First-principles data

crystal & symmetry & system & method & remark & result \\
\hline
AgCuAl2Te4 & I-4 & - & HSE06 & - & calculated least direct gap 2.13 eV \\
LuZnSn & P63/mmc & - & anisotropic Eliashberg theory in r²SCAN & - & superconducting temperature by anisotropic Eliashberg theory in r2SCAN 0.0 K \\
Sc3As2Te & I4/mmm & - & the bands' velocities (r²SCAN, with PBEsol's spin-orbit correction) & - & plasma energy in r2SCAN, with any correction for spin-orbit coupling 3.89 eV \\
SrFeO4 & I41/a & - & HSE06 & - & calculated band gap 3.08 eV \\
Ca4HgSe5 & R3m & - & HSE06 & - & lattice thermal conductivity in its best direction at 300 K by the Boltzmann equation in HSE06 1.79 W/(m K) \\
CdTl2GePo4 & I-42m & - & r²SCAN+rVV10 & - & shear modulus 12 GPa; Young's modulus 32 GPa \\
Zn4Se3S & I-42m & temperature: 300, bands: hse06, carriers: electrons, doping: 19 & strained cells' stresses (r²SCAN+rVV10) & - & longitudinal modulus, as AMSET was given it 112 GPa \\
CoRu8 & I4/mmm & - & r2SCAN & the magnetic order is undecided & largest atomic moment 1.90 μB; magnetisation 0.21 T; size of the spin polarisation at Fermi level 17 %; lead of parallel spins over the best other order 3 meV per magnetic atom \\